| crystal | case | functional | remark | change in adsorbate binding energy from the clean surface (positive = weakened, negative = strengthened) [eV] |
|---|---|---|---|---|
| Al(N(CH3)2)3 adsorbed on Al/Ni-terminated NiAl(110) precovered with 3.0 (EtCp) per nm² | 1.64 nm² cell | RPBE//rev-vdW-DF2 | the same calculation in rev-vdW-DF2 missed its lab check on clean surfaces; it may split as it lands; it binds differently on the clean surface | 1.13 |
| CH$_{3}$OH adsorbed on the MeCp-precovered Rh(111) surface (1.9 MeCp/nm²) | 1.57 nm² cell | r²SCAN+rVV10//rev-vdW-DF2 | the same calculation in rev-vdW-DF2 missed its lab check on clean surfaces; the slab's lower magnetic state isn't used; the clean surface's cell may differ in width; it binds differently on the clean surface | 0.23 |
| CH$_{3}$CH$_{2}$OH on Ir(111) with 1.9 hfac nm⁻² preadsorbed | 1.61 nm² cell, hfac: hexafluoroacetylacetonate | optB88-vdW//rev-vdW-DF2 | the same calculation in rev-vdW-DF2 missed its lab check on clean surfaces; the clean surface's cell may differ in width | -0.39 |
| NH$_{2}$NH adsorbed on the MeCp-precovered Ru(0001) surface (1.9 MeCp/nm²) | 1.59 nm² cell | RPBE//rev-vdW-DF2 | the same calculation in rev-vdW-DF2 missed its lab check on clean surfaces; the clean surface's cell may differ in width | 0.52 |
| MoBr$_{4}$ adsorbed on I-precovered (5.9 nm⁻²) Si-terminated Mo$_{3}$Si(110) | 1.35 nm² cell | RPBE//rev-vdW-DF2 | the same calculation in rev-vdW-DF2 missed its lab check on clean surfaces; an adsorbed state may be short-lived; it may split as it lands; it binds differently on the clean surface | 1.95 |
| atomic H adsorbed on Al-terminated RuAl(100) precovered with 2.5 acac per nm² | 1.61 nm² cell, acac: acetylacetonate | r²SCAN+rVV10//rev-vdW-DF2 | the same calculation in rev-vdW-DF2 missed its lab check on clean surfaces; the clean surface's cell may differ in width | -0.12 |
| Al(CH$_{3}$)$_{2}$ adsorbed on I-precovered (5.7 nm⁻²) Al-terminated Al$_{3}$Ta(110) | 1.4 nm² cell | r²SCAN+rVV10//rev-vdW-DF2 | the same calculation in rev-vdW-DF2 missed its lab check on clean surfaces; an adsorbed state may be short-lived; it binds differently on the clean surface | -0.29 |
| atomic I adsorbed on Ni/Si-terminated NiSi(111) precovered with 1.9 (EtCp) per nm² | 1.54 nm² cell | rev-vdW-DF2 | this method missed its lab check on clean surfaces; the clean surface's cell may differ in width | -0.09 |
| Mo(C$_{6}$H$_{6}$)$_{2}$ adsorbed on the Mo-precovered (19.4 nm⁻²), Si-terminated (112) surface of tetragonal MoSi$_{2}$ | 1.65 nm² cell | r²SCAN+rVV10//rev-vdW-DF2 | the same calculation in rev-vdW-DF2 missed its lab check on clean surfaces; the surface itself rearranges; an adsorbed state may be short-lived; it binds differently on the clean surface | -6.09 |
| atomic I adsorbed on Co/Si-terminated CoSi(100) precovered with 1.9 (EtCp) per nm² | 1.56 nm² cell | rev-vdW-DF2 | this method missed its lab check on clean surfaces; the clean surface's cell may differ in width | -0.11 |
| MoO$_{2}$Br$_{2}$ adsorbed on the Mo(321) surface precovered with 5.4 × 10^14 Al atoms/cm² | 1.11 nm² cell | rev-vdW-DF2 | this method missed its lab check on clean surfaces; it may split as it lands; an adsorbed state may be short-lived | 1.00 |
| SiH$_{2}$I$_{2}$ adsorbed on the F-precovered Si-terminated C54-TiSi$_{2}$(111) surface (15.4 F/nm²) | 1.36 nm² cell | RPBE//rev-vdW-DF2 | the same calculation in rev-vdW-DF2 missed its lab check on clean surfaces; the surface itself rearranges; the layer rearranges into a lower form than its reference; a pose with a barely broken bond is lower; an adsorbed state may be short-lived; it may split as it lands; the layer has a lower arrangement that the search missed; may include a further rebuilding of the surface; it binds differently on the clean surface | -0.11 |
| H$_{2}$ adsorbate on RuSi(110) in the CsCl structure, terminated by both Ru and Si, carrying 14.4 preadsorbed Si per nm² | 0.97 nm² cell | r²SCAN+rVV10//rev-vdW-DF2 | the same calculation in rev-vdW-DF2 missed its lab check on clean surfaces; it binds differently on the clean surface | 0.43 |
| SiHI2 adsorbed on Si-terminated CoSi2(111) precovered with 2.7 Me-amd per nm² | 1.49 nm² cell, Me-amd: N,N'-dimethylacetamidinate | r²SCAN+rVV10//rev-vdW-DF2 | the same calculation in rev-vdW-DF2 missed its lab check on clean surfaces; the layer rearranges into a higher form than its reference, and a lower one may exist; an adsorbed state may be short-lived; the layer has a lower arrangement that the search missed; the clean surface's cell may differ in width | 0.43 |
| AlCl3* on Al/Co-terminated CoAl(110) precovered with 6.6 CO/nm² | slab cell with a surface area of 0.91 nm² | optB88-vdW//rev-vdW-DF2 | the same calculation in rev-vdW-DF2 missed its lab check on clean surfaces; the layer rearranges into a higher form than its reference, and a lower one may exist; an adsorbed state may be short-lived; it may split as it lands | 0.55 |
| SiH2Cl2 adsorbed on Si-terminated IrSi(011) (axes b < a < c) precovered with 2.5 CH2CHCH2 per nm² | 1.57 nm² cell | optB88-vdW//rev-vdW-DF2 | the same calculation in rev-vdW-DF2 missed its lab check on clean surfaces; an adsorbed state may be short-lived | 0.00 |